| Compound | Space group | System | Theory | Remark | Result |
|---|---|---|---|---|---|
| tantalum nitride | No. 189 | Re in solid solution, rich limits from the elemental reference phases or the onset of spontaneous vacancy formation, neglecting secondary compound phases | DFT-r2SCAN | this method missed its lab check; may not be converged with the cell's size; this route is in doubt | Ta-rich equilibrium activation enthalpy of diffusion via V_Ta, with its most stable site as the zero of energy 6.09 eV; equilibrium activation energy for diffusion by the Ta vacancy mechanism, relative to its most stable site (N-rich limit) 3.39 eV |
| tantalum hemicarbide | No. 164 | Na in solid solution, rich limits from the elemental reference phases or the onset of spontaneous vacancy formation, neglecting secondary compound phases | RPBE on r2SCAN geometries | the same calculation in r2SCAN missed its lab check | Ta-rich equilibrium activation enthalpy of diffusion via V_Ta, with its most stable site as the zero of energy 7.77 eV; equilibrium activation energy for diffusion by the Ta vacancy mechanism, relative to its most stable site (C-rich limit) 6.77 eV |